Compound, Space group, Case, Method, Remark, Result
AlRh, "Pm-3m, #221", "vacancy-mediated migration of gold, substitutional on the Rh site, paired with V_Rh", DFT (r2SCAN), -, Bader charge of Au (in the lowest state) -2.25 e; magnetic moment of Au (in the lowest state) 0 μB; relaxation volume (in the lowest state) 1.2 Å³; shortest Au-Al distance (in the lowest state) 2.63 Å; shortest Au-Rh distance (in the lowest state) 2.97 Å
Re, "P63/mmc, #194", "vacancy-mediated migration of gold, substitutional on the Re site, paired with V_Re", DFT (r2SCAN), -, Bader charge of Au (at the transition state) -0.72 e; magnetic moment of Au (at the transition state) 0 μB; relaxation volume (at the transition state) -1.5 Å³; shortest Au-Re distance (at the transition state) 2.76 Å
Au on Ru's site in amorphous Ru80P20, -, mean over sites, DFT (r2SCAN), a learned potential made the glass, Bader charge of Au -0.41 e; Bader volume of Au 16.8 Å³; magnetic moment of Au 0 μB; distance from Au to its nearest atom 2.49 Å
RhSi, "Pnma, #62", "vacancy-mediated migration of gold, Si sublattice, paired with V_Si, lattice parameters b < a < c", DFT (r2SCAN), -, Bader charge of Au (at the transition state) -0.61 e; magnetic moment of Au (at the transition state) 0 μB; relaxation volume (at the transition state) 6.1 Å³; shortest Au-Si distance (at the transition state) 2.31 Å; shortest Au-Rh distance (at the transition state) 2.57 Å
Nb4N3, "I4/mmm, #139", gold interstitial defect, DFT (r2SCAN), -, Bader charge of Au -1.10 e; magnetic moment of Au 0 μB; relaxation volume 18.3 Å³; shortest Au-Nb distance 2.45 Å; shortest Au-N distance 3.09 Å